First-principles data

compound & case & functional & remark & result \\
\hline
SbS glass (atomic ratio Sb:S = 50:50) & - & r2SCAN+rVV10 & a learned potential made the glass & Born effective charge averaged over S atoms -2.25 e; Born effective charge averaged over Sb atoms 2.25 e \\
amorphous Zr59Ta36W5 & - & r²SCAN & a learned potential made the glass & density 10.064 g/cm³; average coordination number 12.516; mean bond length 3.119 Å; formation energy per atom (E_form) 0.183 eV/atom \\
Ge–Sb–S glass (35 at.% Ge, 25 at.% Sb and 40 at.% S) & - & r2SCAN+rVV10 & a learned potential made the glass; its conductivities tend to be high & Cahill–Pohl κ_min at 300 K 0.39 W/m-K; glass-limit thermal conductivity from Cahill's formula for T ≫ ΘD 0.40 W/m-K; longitudinal sound velocity 3.01 km s⁻¹; transverse sound speed cT 1.71 km s⁻¹ \\
SiCN glass (atomic ratio Si:C:N = 71:6:23, mass density 2.488 g cm⁻³) & - & r2SCAN with HSE06's shift & a learned potential made the glass; this method failed a lab check: refractive index & refractive index at a wavelength of 633 nm 3.534 \\
ScO glass (atomic ratio Sc:O = 40:60) & chlorine interstitial & HSE & this method failed its lab check; a learned potential made the glass & CTL standard deviation across sites, (+1/0), relative to E_VBM 0.24 eV; CTL standard deviation across sites, (0/-1), relative to E_VBM 0.32 eV; CTL standard deviation across sites, (+1/-1), relative to E_VBM 0.24 eV \\
LaO glass (atomic ratio La:O = 40:60) & cerium replacing lanthanum, average over sites & HSE & this method missed its lab check; a learned potential made the glass & vertical defect level above Ev, charge state +1 to 0 4.06 eV; Ec − E_vert(+1→0) 0.70 eV; vertical defect level above Ev, charge state 0 to +1 1.32 eV; Ec − E_vert(0→+1) 3.44 eV \\
Si–Sb–Te glass (21 at.% Si, 15 at.% Sb and 64 at.% Te) & - & r2SCAN+rVV10 & a learned potential made the glass & density 4.92 g/cm³ \\
InGaZnO glass (atomic ratio In:Ga:Zn:O = 14.3:14.3:14.3:57.1) & tungsten replacing gallium, average over sites & r²SCAN & the same calculation in HSE06 failed its lab check; a learned potential made the glass & ε(+3/+2) − Ev 1.90 eV; ε(+3/+1) − Ev 1.74 eV \\